First-principles data

* the gas-phase protolysis Cu(iPr-amd) + CH3OH → Cu(CH3O) + HiPr-amd, HiPr-amd: N,N'-diisopropylacetamidine, iPr-amd: N,N'-diisopropylacetamidinate: ωB97X-D3(BJ) Cu-N distance (reacting bond in the first reactant) 2.02 Å, Cu-N Mayer bond order (reacting bond in the first reactant) 0.97, Hirshfeld charge on the Cu in the first reactant 0.36 e, H-O distance (reacting bond in the second reactant) 0.96 Å, H-O Mayer bond order (reacting bond in the second reactant) 0.98
* transition state of the gas-phase ligand exchange Cu(iPr-amd) + AlH(CH3)2 → CuH + Al(iPr-amd)(CH3)2, singlet path, step 2 of 2; iPr-amd: N,N'-diisopropylacetamidinate: ωB97X-D3(BJ) Cu-N distance (bond that the reaction breaks) 1.94 Å, Cu-N Mayer bond order (bond that the reaction breaks) 0.38, Al-H distance (bond that the reaction breaks) 3.49 Å, Al-H Mayer bond order (bond that the reaction breaks) 0.00, Cu-H distance (bond that the reaction forms) 1.51 Å, Cu-H Mayer bond order (bond that the reaction forms) 0.95
* product complex of the gas-phase silylation Cu(Me-amd) + Si2H6 → Cu(SiH3) + SiH3N(C(CH3)(NCH3))(CH3), singlet; Me-amd: N,N'-dimethylacetamidinate: ωB97X-D3(BJ) Cu-N distance (bond that the reaction breaks) 1.97 Å, Cu-N Mayer bond order (bond that the reaction breaks) 0.50, Si-Si distance (bond that the reaction breaks) 4.23 Å, Si-Si Mayer bond order (bond that the reaction breaks) 0.00, Cu-Si distance (bond that the reaction forms) 2.28 Å, Cu-Si Mayer bond order (bond that the reaction forms) 0.98
* reactant complex of the gas-phase silylation Cu(Me-amd) + Si2H6 → Cu(SiH3) + SiH3N(C(CH3)(NCH3))(CH3), singlet; Me-amd: N,N'-dimethylacetamidinate: ωB97X-D3(BJ) Cu-N distance (bond that the reaction breaks) 1.99 Å, Cu-N Mayer bond order (bond that the reaction breaks) 1.06, Si-Si distance (bond that the reaction breaks) 2.67 Å, Si-Si Mayer bond order (bond that the reaction breaks) 0.40, Cu-Si distance (bond that the reaction forms) 2.27 Å, Cu-Si Mayer bond order (bond that the reaction forms) 0.67
* gaseous [Cu(Me-amd)]2, Me-amd: N,N'-dimethylacetamidinato: PBE0-D3(BJ) Cu-N distance (centre to ligand) 1.868 Å, intrinsic atomic orbital charge on the central Cu 0.53 e, Bader charge on the central Cu 0.53 e, distance between the two central atoms 2.442 Å
* product complex of the gas-phase ligand exchange Cu(iPr-amd) + Zn(C2H5)2 → Cu(C2H5) + Zn(iPr-amd)(C2H5), singlet; iPr-amd: N,N'-diisopropylacetamidinate: ωB97X-D3(BJ) Cu-N distance (bond that the reaction breaks) 1.91 Å, Cu-N Mayer bond order (bond that the reaction breaks) 0.59, Zn-C distance (bond that the reaction breaks) 2.49 Å, Zn-C Mayer bond order (bond that the reaction breaks) 0.25, Cu-C distance (bond that the reaction forms) 1.95 Å, Cu-C Mayer bond order (bond that the reaction forms) 0.81
* gas-phase ligand exchange Cu(iPr-amd) + Zn(C2H5)2 → Cu(C2H5) + Zn(iPr-amd)(C2H5), iPr-amd: N,N'-diisopropylacetamidinate: ωB97X-D3(BJ) Cu-N distance (reacting bond in the first reactant) 2.02 Å, Cu-N Mayer bond order (reacting bond in the first reactant) 0.97, Hirshfeld charge on the Cu in the first reactant 0.36 e, Zn-C distance (reacting bond in the second reactant) 1.96 Å, Zn-C Mayer bond order (reacting bond in the second reactant) 0.97, Hirshfeld charge on the Zn in the second reactant 0.48 e
* the product complex of the gas-phase ligand exchange Cu(iPr-amd) + Al(CH3)2Cl → CuCl + Al(iPr-amd)(CH3)2, singlet; iPr-amd: N,N'-diisopropylacetamidinate: ωB97X-D3(BJ) Cu-N distance (bond that the reaction breaks) 2.73 Å, Cu-N Mayer bond order (bond that the reaction breaks) 0.00, Al-Cl distance (bond that the reaction breaks) 4.36 Å, Al-Cl Mayer bond order (bond that the reaction breaks) 0.00, Cu-Cl distance (bond that the reaction forms) 2.13 Å, Cu-Cl Mayer bond order (bond that the reaction forms) 0.84
* gas-phase ligand exchange Cu(iPr-amd) + AlCl3 → CuCl + Al(iPr-amd)Cl2, iPr-amd: N,N'-diisopropylacetamidinate: ωB97X-D3(BJ) Cu-N distance (reacting bond in the first reactant) 2.02 Å, Cu-N Mayer bond order (reacting bond in the first reactant) 0.97, Hirshfeld charge on the Cu in the first reactant 0.36 e, Al-Cl distance (reacting bond in the second reactant) 2.07 Å, Al-Cl Mayer bond order (reacting bond in the second reactant) 1.27, Hirshfeld charge on the Al in the second reactant 0.54 e
* the product complex of the gas-phase protolysis Cu(Me-amd) + CH3OH → Cu(CH3O) + HMe-amd, singlet; HMe-amd: N,N'-dimethylacetamidine, Me-amd: N,N'-dimethylacetamidinate: ωB97X-D3(BJ) Cu-N distance (bond that the reaction breaks) 1.90 Å, Cu-N Mayer bond order (bond that the reaction breaks) 0.61, H-O distance (bond that the reaction breaks) 5.49 Å, H-O Mayer bond order (bond that the reaction breaks) 0.00, Cu-O distance (bond that the reaction forms) 1.80 Å, Cu-O Mayer bond order (bond that the reaction forms) 0.84
* transition state of the gas-phase ligand exchange Cu(Me-amd) + Al(CH3)3 → Cu(CH3) + Al(Me-amd)(CH3)2, singlet path, step 2 of 2; Me-amd: N,N'-dimethylacetamidinate: ωB97X-D3(BJ) Cu-N distance (bond that the reaction breaks) 1.94 Å, Cu-N Mayer bond order (bond that the reaction breaks) 0.42, Al-C distance (bond that the reaction breaks) 3.81 Å, Al-C Mayer bond order (bond that the reaction breaks) 0.00, Cu-C distance (bond that the reaction forms) 1.91 Å, Cu-C Mayer bond order (bond that the reaction forms) 1.09
* reactant complex of the gas-phase protolysis Cu(Me-amd) + HI → CuI + HMe-amd, singlet; HMe-amd: N,N'-dimethylacetamidine, Me-amd: N,N'-dimethylacetamidinate: ωB97X-D3(BJ) Cu-N distance (bond that the reaction breaks) 1.96 Å, Cu-N Mayer bond order (bond that the reaction breaks) 1.07, H-I distance (bond that the reaction breaks) 1.86 Å, H-I Mayer bond order (bond that the reaction breaks) 0.40, Cu-I distance (bond that the reaction forms) 2.46 Å, Cu-I Mayer bond order (bond that the reaction forms) 0.78
* gaseous Cu(NH2)(acac)⁻, singlet, anion of: (acetylacetonato)(amido)copper: ωB97X-D3(BJ) Cu-N distance 1.873 Å, shortest Cu-O distance (center to ligand) 1.937 Å, longest Cu-O distance (center to ligand) 2.455 Å, smallest N-Cu-O angle 110 degrees, largest N-Cu-O angle 166 degrees, O-Cu-O angle 84 degrees
* gaseous Cu(triaz), triaz: 1,3-diisopropyltriazenido: PBE0-D3(BJ) Cu-N distance (centre to ligand) 2.017 Å, intrinsic atomic orbital charge on the central Cu 0.51 e, Bader charge on the central Cu 0.54 e
* gaseous Cu(NEt2): PBE0-D3(BJ) Cu-N distance (centre to ligand) 1.820 Å, intrinsic atomic orbital charge on the central Cu 0.47 e, Bader charge on the central Cu 0.43 e
* product complex of the gas-phase protolysis Cu(iPr-amd) + HI → CuI + HiPr-amd, singlet; HiPr-amd: N,N'-diisopropylacetamidine, iPr-amd: N,N'-diisopropylacetamidinate: ωB97X-D3(BJ) Cu-N distance (bond that the reaction breaks) 1.94 Å, Cu-N Mayer bond order (bond that the reaction breaks) 0.56, H-I distance (bond that the reaction breaks) 6.20 Å, H-I Mayer bond order (bond that the reaction breaks) 0.00, Cu-I distance (bond that the reaction forms) 2.39 Å, Cu-I Mayer bond order (bond that the reaction forms) 0.99
* gaseous Cu(NHMe)⁺, doublet, cation of: (methylamido)copper: ωB97X-D3(BJ) Cu-N distance 1.886 Å
* intermediate of the gas-phase ligand exchange Cu(Me-amd) + SiH3N(CH3)2 → Cu(N(CH3)2) + SiH3N(C(CH3)(NCH3))(CH3), singlet, with both the old and the new bonds; Me-amd: N,N'-dimethylacetamidinate: ωB97X-D3(BJ) Cu-N distance (bond that the reaction breaks) 1.91 Å, Cu-N Mayer bond order (bond that the reaction breaks) 0.67, Si-N distance (bond that the reaction breaks) 1.94 Å, Si-N Mayer bond order (bond that the reaction breaks) 0.67, Cu-N distance (bond that the reaction forms) 1.98 Å, Cu-N Mayer bond order (bond that the reaction forms) 0.57